Calculated properties

Reacted Mo(CO)6 (split into C4MoO4 (on Ir) and 2 × CO (on Ir)) on adsorbate-free Ir(111) (at a coverage of 0.98/nm²) was studied in r²SCAN on r²SCAN+rVV10 geometries (remark: other products may be lower), where its work function Φ of the adsorbate/substrate system equals 5.85 eV. Reacted N2O (split into N2 (on Co) and O (on Co)) on bare Co(0001) (coverage 1.19 per nm²) was studied in r²SCAN on r²SCAN+rVV10 geometries (remark: other products may be lower), where its work function Φ of the adsorbate/substrate system equals 5.15 eV. Reacted SiH2(NEt2)2 (split into C8H20N2Si (on Ru) and 2 × H (on Ru)) on adsorbate-free Ru(0001) (at a coverage of 0.63/nm²) was studied in r²SCAN on r²SCAN+rVV10 geometries (remark: other products may be lower), where its work function Φ of the adsorbate/substrate system equals 3.88 eV. Intact adsorbed NEt3 on bare TiN(100) (coverage 0.86 per nm²) was studied in r²SCAN on r²SCAN+rVV10 geometries, where its work function Φ of the adsorbate/substrate system equals 2.05 eV. Within r²SCAN on r²SCAN+rVV10 geometries, reacted CF3 (split into CF2 (on Co and Si) and F (on Si)) on bare CoSi2(111), ending in a Si-Co-Si trilayer (coverage 0.91 per nm²) (remark: other products may be lower) is found to have a work function Φ of the adsorbate/substrate system of 5.56 eV. Intact adsorbed aniline on adsorbate-free cubic-phase TaN(100) with structural distortion (at a coverage of 0.65/nm²) was studied in r²SCAN on r²SCAN+rVV10 geometries (remark: the thin slab distorts; the surface is metastable, as it has a lower form), where its work function Φ of the adsorbate/substrate system equals 3.06 eV. Intact adsorbed SiH4 on bare C54-phase TiSi₂(001) (at a coverage of 0.64/nm²) was studied in r²SCAN on r²SCAN+rVV10 geometries (remark: the thin slab distorts; the surface is metastable, as it has a lower form), where its work function Φ of the adsorbate/substrate system equals 4.11 eV. Within r²SCAN on r²SCAN+rVV10 geometries, intact adsorbed acetic acid on bare Rh(111) (coverage 1.01 per nm²) is found to have a work function Φ of the adsorbate/substrate system of 4.15 eV. Intact adsorbed GaCl3 on bare (110) face of NiAl (at a coverage of 1.08/nm²) was studied in r²SCAN on r²SCAN+rVV10 geometries (remark: at best metastable, as a reacted form is lower), where its work function Φ of the adsorbate/substrate system equals 5.57 eV. The adsorbed product of the step SiMe3* → SiMe2* + Me* (earlier: SiMe3(NMe2) dissociates at its bond to NMe2) on bare Mo(110) (coverage 0.89 per nm²) was studied in r²SCAN on r²SCAN+rVV10 geometries (remark: the product may have lower forms), where its work function Φ of the adsorbate/substrate system equals 3.59 eV. Reacted SiH4 (split into SiH3 (on Ni and Si) and H (on Si)) on bare NiSi (010) substrate (Pnma axes, b < a, c) (at a coverage of 0.89/nm²) was studied in r²SCAN on r²SCAN+rVV10 geometries (remark: the thin slab distorts; the surface is metastable, as it has a lower form; other products may be lower), where its work function Φ of the adsorbate/substrate system equals 4.53 eV. Within r²SCAN on r²SCAN+rVV10 geometries, reacted Ge2H6 (split into Ge2H5 (on Cu) and H (on Cu)) on adsorbate-free Cu(111) (at a coverage of 1.14/nm²) (remark: other products may be lower) is found to have a work function Φ of the adsorbate/substrate system of 4.38 eV. The adsorbed product of the step MoO2Cl2 → MoO2Cl* + Cl* on adsorbate-free Pd(111) (at a coverage of 0.95/nm²) was studied in r²SCAN on r²SCAN+rVV10 geometries (remark: the product may have lower forms), where its work function Φ of the adsorbate/substrate system equals 5.76 eV. Reacted MeSH (split into CH3S (on W) and H (on W)) on bare W(110) (coverage 0.88 per nm²) was studied in r²SCAN on r²SCAN+rVV10 geometries (remark: other products may be lower), where its work function Φ of the adsorbate/substrate system equals 4.15 eV. Within r²SCAN on r²SCAN+rVV10 geometries, reacted (benzene)(1,3-cyclohexadiene)ruthenium (split into C12H13Ru (on Al and Ru) and H (on Ru)) on bare (110) face of RuAl (at a coverage of 1.00/nm²) (remark: other products may be lower) is found to have a work function Φ of the adsorbate/substrate system of 3.50 eV.